Simulation summary

compound  symmetry  system  experiment  method  remark  result
AgSO4  P-1  +3% biaxial strain in the (010) plane  -  r²SCAN  -  lowest zone-center optical phonon frequency (negative if imaginary) 62.12 cm⁻¹
ZrNbMo  Imma  -  -  GGA-PBEsol  -  lowest zone-center optical phonon frequency (negative if imaginary) 141.4 cm⁻¹; electron-phonon coupling constant λ 0.391; mean free path l_e of conduction electrons at 300 K 5.457 nm
SiC (carborundum)  P-6m2  -0.5% uniaxial strain along [11-20]  SiC (6H, P63mc): thermal conductivity = 4.9 W/(cm K), or 490 W/(m K) (single crystal, in the basal plane, 300 K, n-type, N impurity 1e17 per cm3, longitudinal heat flow); unstrained SiC (4H, P63mc): thermal conductivity = 345 W/(m K) (single crystal, along c, 300 K, semi-insulating); unstrained SiC (α, P63mc): thermal conductivity = 500 W/(m K) (298 K)  rev-vdW-DF2  -  lowest zone-center optical phonon frequency (negative if imaginary) 64.11 cm⁻¹; direction-averaged lattice contribution to the thermal conductivity at 300 K 67.83 W m⁻¹ K⁻¹; lattice thermal conductivity perpendicular to the c axis at 300 K 99.66 W m⁻¹ K⁻¹; lattice thermal conductivity κ_L along c at 300 K 4.164 W m⁻¹ K⁻¹; κ_l,avg (300 K, no isotope scattering) 69.10 W m⁻¹ K⁻¹
InAl5N4As2  R3  +2.4% biaxial strain in the (0001) plane, other dimensions held  -  r²SCAN  -  lowest zone-center optical phonon frequency (negative if imaginary) 87.15 cm⁻¹; ⟨ε_∞⟩ 6.463; static refractive index n(0) averaged over directions 2.542
SrFeN  P4/nmm  -  -  r²SCAN  -  lowest zone-center optical phonon frequency (negative if imaginary) 79.03 cm⁻¹
Na2Sc2SeTe3  C2  -  -  GGA-PBEsol  -  lowest zone-center optical phonon frequency (negative if imaginary) 37.76 cm⁻¹; ⟨ε_∞⟩ 6.139; static refractive index n(0) averaged over directions 2.478
NaAlO2  P41212  -  -  r²SCAN  -  lowest zone-center optical phonon frequency (negative if imaginary) 60.34 cm⁻¹; direction-averaged lattice contribution to the thermal conductivity at 300 K 5.075 W m⁻¹ K⁻¹; lattice thermal conductivity perpendicular to the c axis at 300 K 4.391 W m⁻¹ K⁻¹; lattice thermal conductivity κ_L along c at 300 K 6.443 W m⁻¹ K⁻¹; κ_l,avg (300 K, no isotope scattering) 5.076 W m⁻¹ K⁻¹
AlSnTe3  P-31m  -2% biaxial strain in the (0001) plane  -  DFT-LDA  -  lowest zone-center optical phonon frequency (negative if imaginary) 28.64 cm⁻¹
SiP  P-3m1  -  -  rev-vdW-DF2  -  lowest zone-center optical phonon frequency (negative if imaginary) 106.5 cm⁻¹; direction-averaged lattice contribution to the thermal conductivity at 300 K 57.93 W m⁻¹ K⁻¹; lattice thermal conductivity perpendicular to the c axis at 300 K 84.72 W m⁻¹ K⁻¹; lattice thermal conductivity κ_L along c at 300 K 4.347 W m⁻¹ K⁻¹; κ_l,avg (300 K, no isotope scattering) 59.28 W m⁻¹ K⁻¹
CdHg4Zn3Te8  P3m1  -  -  r²SCAN  -  lowest zone-center optical phonon frequency (negative if imaginary) 13.39 cm⁻¹; direction-averaged lattice contribution to the thermal conductivity at 300 K 0.911 W m⁻¹ K⁻¹; lattice thermal conductivity perpendicular to the c axis at 300 K 1.059 W m⁻¹ K⁻¹; lattice thermal conductivity κ_L along c at 300 K 0.616 W m⁻¹ K⁻¹; κ_l,avg (300 K, no isotope scattering) 0.924 W m⁻¹ K⁻¹
ZrMoN  P4/nmm  at 8 GPa  -  HSE  -  lowest zone-center optical phonon frequency (negative if imaginary) 144.9 cm⁻¹
MoWGe4  Cmmm  at 9 GPa  -  PET-OMat-S (machine-learned potential)  -  lowest zone-center optical phonon frequency (negative if imaginary) 128.8 cm⁻¹
BaScF5  P4/mmm  -  -  PET-MAD-S 1.6 (machine-learned potential)  -  lowest zone-center optical phonon frequency (negative if imaginary) 102.5 cm⁻¹
LiCdInSe3  Cm  -  -  MACE-MPA-0 (machine-learned potential)  -  lowest zone-center optical phonon frequency (negative if imaginary) 42.75 cm⁻¹
BeO (beryllium monoxide)  I4/m  -  BeO (P63mc): thermal conductivity = 209 W/(m K) (311 K); BeO (beryllia, P63mc): thermal conductivity = 260 W/(m K) (298 K); BeO (bromellite, P63mc): thermal conductivity = 370 W/(m K) (in the basal plane)  r²SCAN  -  lowest zone-center optical phonon frequency (negative if imaginary) 249.5 cm⁻¹; direction-averaged lattice contribution to the thermal conductivity at 300 K 100.5 W m⁻¹ K⁻¹; lattice thermal conductivity perpendicular to the c axis at 300 K 86.90 W m⁻¹ K⁻¹; lattice thermal conductivity κ_L along c at 300 K 127.6 W m⁻¹ K⁻¹; κ_l,avg (300 K, no isotope scattering) 100.8 W m⁻¹ K⁻¹
Sb2O3 (antimony sesquioxide)  P2_1/c  -3.6% biaxial strain in the (010) plane  -  HSE06+D3(BJ)  doubtful: it relaxed to a cell whose proportions differ from the given one's by over 8%  lowest zone-center optical phonon frequency (negative if imaginary) 17.96 cm⁻¹
HfNiSi4  R-3m  -  -  GGA-PBEsol  -  lowest zone-center optical phonon frequency (negative if imaginary) 115.2 cm⁻¹; ρ_ph(300 K) in the ab plane 41.67 μΩ·cm; phonon contribution to the c-axis resistivity at 300 K 23.66 μΩ·cm; electron-phonon coupling constant λ 0.375; mean free path l_e of conduction electrons at 300 K 6.622 nm
Ga7P4Sb3  R3m  -  -  GGA-PBEsol  -  lowest zone-center optical phonon frequency (negative if imaginary) 30.58 cm⁻¹
NO2  P-1  at 8 GPa  -  rVV10  -  lowest zone-center optical phonon frequency (negative if imaginary) 133.5 cm⁻¹
HfVSi2O7  C2  at 4.5 GPa  -  r²SCAN  -  lowest zone-center optical phonon frequency (negative if imaginary) 133.5 cm⁻¹
chalcopyrite BeGeN2  -  +1.6% biaxial strain in the (100) plane  -  GGA-PBEsol  -  lowest zone-center optical phonon frequency (negative if imaginary) 251.2 cm⁻¹; direction-averaged lattice contribution to the thermal conductivity at 300 K 72.38 W m⁻¹ K⁻¹; lattice thermal conductivity perpendicular to the c axis at 300 K 68.14 W m⁻¹ K⁻¹; lattice thermal conductivity κ_L along c at 300 K 80.85 W m⁻¹ K⁻¹; κ_l,avg (300 K, no isotope scattering) 88.00 W m⁻¹ K⁻¹
YbWO4  Cmmm  -  -  GGA-PBEsol  doubtful  lowest zone-center optical phonon frequency (negative if imaginary) -70.54 cm⁻¹
HfSiC2  Cm  -  -  GGA-PBEsol  -  lowest zone-center optical phonon frequency (negative if imaginary) 64.14 cm⁻¹
CsKSe6At2  R3  -  -  PET-MAD-S 1.6 (machine-learned potential)  -  lowest zone-center optical phonon frequency (negative if imaginary) 11.98 cm⁻¹
HgTe  P3221  -  -  GGA-PBEsol  -  lowest zone-center optical phonon frequency (negative if imaginary) 21.98 cm⁻¹
SO2 (sulfurous anhydride)  P2_12_12_1  +4.5% shear strain between [001] and [010]  -  rVV10  -  lowest zone-center optical phonon frequency (negative if imaginary) 57.89 cm⁻¹
epsilon-FeSi-type nickel monosilicide  -  -1.2% uniaxial strain along [111]  -  r²SCAN  -  lowest zone-center optical phonon frequency (negative if imaginary) 120.8 cm⁻¹
Sc2ZnGeO6  R3  +3.6% shear strain between [11-20] and [1-100]  -  r²SCAN  -  lowest zone-center optical phonon frequency (negative if imaginary) 106.3 cm⁻¹; ⟨ε_∞⟩ 4.283; static refractive index n(0) averaged over directions 2.070
LaScIn2O6  R-3  -  -  SevenNet-l3i5 (machine-learned potential)  -  lowest zone-center optical phonon frequency (negative if imaginary) 96.74 cm⁻¹
InB4N5  I-4m2  -  -  r²SCAN  -  lowest zone-center optical phonon frequency (negative if imaginary) 131.4 cm⁻¹
W3V  Cmmm  -  -  GGA-PBEsol  -  lowest zone-center optical phonon frequency (negative if imaginary) 98.61 cm⁻¹
zincblende mercury(II) selenide  F-43m  +1% biaxial strain in the (110) plane  -  PET-OMat-S (machine-learned potential)  -  lowest zone-center optical phonon frequency (negative if imaginary) 108.1 cm⁻¹